DFT results

According to r²SCAN+rVV10, polar orthorhombic (Pca21) ZrO2 with Sm on 12.5% of the cation sites and compensating vacancies on 3.12% of the O sites (stress-free, one quasi-random Zr28Sm4O62 cell, single domain, axis 1 the long one and 3 along the polarization as counted from fluorite) (remark: a more distorted form of the stress-free polar phase is lower) has a clamped-ion piezoelectric constant e33 of 0.53 C/m², an internal-strain part of the piezoelectric constant e33 of -1.55 C/m² and a clamped-ion elastic constant C33 of 411 GPa.

At the r²SCAN + SOC + Boltzmann transport with a constant mean free path level, Ca2MgPt2 (Immm) (relaxed using the r2SCAN functional, a the shortest axis and c the longest) (remark: not checked against measurements) shows a transverse orbital magnetoresistance Δρ/ρ (averaged over three axes, with field times mean free path at 100 T nm) of 0.82 %, a transverse orbital magnetoresistance Δρ/ρ (averaged over three axes, with field times mean free path at 1000 T nm) of 28 %, a longitudinal orbital magnetoresistance Δρ/ρ (averaged over three axes, with field times mean free path at 100 T nm) of 0.27 % and a longitudinal orbital magnetoresistance Δρ/ρ (averaged over three axes, with field times mean free path at 1000 T nm) of 8.0 %.

At the DD-RSH-CAM + a hydrogenic model with r²SCAN's band mass level, interstitial Si in rhombohedral Sb2Te3 (R-3m) (remark: an unsure finite-size correction; a lower state may be missing; spin-orbit coupling matters here, and is left out; this method missed its lab check) shows a transition level above valence band (+2/+1) of 0.28 eV, a transition level below conduction band (+2/+1) of 0.00 eV, a transition level above valence band (+1/0) of 0.28 eV and a transition level below conduction band (+1/0) of 0.00 eV.

According to r²SCAN, a Pt_Ga center in CuAu-I GaAlAs2 (atomically ordered alloy) has a Bader charge of the Pt atom (defect charge +2) of -0.29 e and a Bader charge of the Pt atom (defect charge -2) of -0.47 e.

According to rev-vdW-DF2, CF3C(O)2CC(CF3)O adsorbed on Rh(211) (remark: this method missed its lab check) has a formation energy (against H2O(g), CH4(g), HF(g) and H2(g)) of 9.62 eV.

At the HSE06 on r²SCAN geometries level, an O atom (bonded to 2 In, 1 Ga and 1 Zn at 1.85 to 2.31 Å) in amorphous In-Ga-Zn oxide (In:Ga:Zn = 3:1:2) (defect-free, quenched sample 2) (remark: such values missed their lab check; a learned potential made the glass) shows a quadrupole coupling C_Q of ¹⁷O of 2.56 MHz.

At the r²SCAN level, S on N's site in beta-Si3N4 (P63/m) (on the N site with 3 Si neighbours at a mean 1.74 Å, net spin 1 μB at charge -2 and 0 μB at charge -3, in a metastable form at charge -2) (remark: it has rearranged away from the named sites; one charge is never the lowest (negative U)) shows a mass-weighted displacement ΔQ between the charge states (-2/-3) of 4.14 amu^½ Å and a largest displacement of an atom between the charge states (-2/-3) of 0.56 Å.

At the r²SCAN + Landauer transport level, the Σ27 (115)[1-10] symmetric tilt grain boundary in fcc Cu (remark: this method missed its lab check; may depend on the cell's size; the boundary changed form in its last relaxation) shows a specific resistance of 0.122 fΩ m², a mean electron reflection probability of 12.1 % and a Landauer conductance per area of 0.9935 ×10¹⁵ S/m².

At the HSE06 on r²SCAN+rVV10 geometries level, a free-standing (100) film of 3 cation layers cut from antipolar orthorhombic (Pbca) Hf0.5Zr0.5O2 (indexed on a 10.0 × 5.2 × 5.1 Å cell, Hf and Zr in alternate planes, bare) (remark: not checked against measurements; it may have no barrier to the lower form; only metastable; the k-mesh can miss a band edge) shows an electron affinity (from the bulk band edge, face with the higher vacuum level) of 3.10 eV and an electron affinity (from the bulk band edge, face with the lower vacuum level) of 2.87 eV.

At the r²SCAN+rVV10 level, the reaction InCl3(CO)2* + 3 H* (on O) → In vacancy holding 3 H + InCl3(CO)2(g) at a top In atom (originally bonded to 5 O) on bare (111) facet of bixbyite-structured In2O3 (A = 1.78 nm² per surface cell) (remark: not checked against measurements; a state may be metastable) shows a desorption energy of the etch product of 2.49 eV.

According to ωB97X-D3(BJ), gaseous GeH3Br⁻ (doublet, anion of: bromogermane) has a zero-point energy of 0.562 eV, a lowest harmonic wavenumber of 113 cm-1 and a highest harmonic wavenumber of 2035 cm-1.

At the optB88-vdW//r²SCAN+rVV10 level, the reaction Ta(NtBu)(NMe2)3 → Ta(NtBu)(NMe2)2* + NMe2* (Ta(NtBu)(NMe2)3 = (tert-butylimido)tris(dimethylamido)tantalum) on bare (0001) face of ruthenium (slab cell with a surface area of 1.01 nm²) (remark: r2SCAN+rVV10 missed its lab check on barriers; crowded by its periodic images) shows an activation barrier (from the adsorbed state) of 0.39 eV and a transition-state energy (relative to the separated reactants) of -2.93 eV.

According to r²SCAN, erbium-doped HfO2, antipolar orthorhombic phase (Pbca), 12.5% of cation sites doped, 3.12% of oxygen sites vacant as compensation (fully relaxed, single Hf28Er4O62 SQS) (remark: not checked against measurements) has a shortest edge of the pseudocubic cell of 5.052 Å, a middle edge of the pseudocubic cell of 5.120 Å and a longest edge of the pseudocubic cell of 5.252 Å.

According to r²SCAN, one absorbed water molecule (undissociated or split into a hydroxyl pair) in an amorphous oxide with cation ratio In:Ga:Zn = 3:2:1 (at a site beside a void where it rests at charge 0 as two hydroxyls, with O bonded to In at 2.19 Å, In at 2.27 Å, In at 2.38 Å, and O bonded to Ga at 1.96 Å, Ga at 2.02 Å, Fermi level at the conduction band minimum, against water vapour) (remark: a learned potential made the glass; not checked against measurements, and a related check on crystals missed; without dispersion; one site in one model) has a formation energy (charge 0) of -0.58 eV.

According to r²SCAN, a Si dangling bond (backed by two Si and one Ge, a centre of the Pb family) near the interface of SiO2 on Si0.75Ge0.25(001) strained to Si (0.9 Å into the Si0.75Ge0.25 from interface 1, total charge +1, reaction: Si-H + H on an anion → bare Si + H2) (remark: one path at one site in one model; a lower spin state wasn't relaxed; the same calculation in HSE06 missed its lab check) has a reverse barrier of 0.34 eV.

According to r²SCAN+rVV10, monoclinic HfO2, space group P21/c, with Ce substituted on 6.25% of the cation sublattice (lattice-matched to the polar phase's (111) plane under +3% biaxial strain, own minimum-energy orientation, cation disorder from a single Hf30Ce2O64 SQS) has a density of 10.127 g/cm³ and an effective polar phonon frequency of 325 cm-1.